{"formula": "(111) surface of copper, initially bare, with 6.1 oxygen atoms added per square nanometer", "case": "recoil ejection of Cu from the surface, single MD trajectory, 7.139 eV outward normal recoil of Cu (9 Cu-Cu, 1 Cu-O surface bonds, depth 1.13 Å below the top atom), cell area 0.66 nm², 0 K", "xc": "r2SCAN molecular dynamics", "surface-normal KE of Cu (t = 98.34 fs) [eV]": 1.81, "surface-normal KE of Cu (t = 122.34 fs) [eV]": 0.89, "surface-normal KE of Cu (t = 158.34 fs) [eV]": 0.55}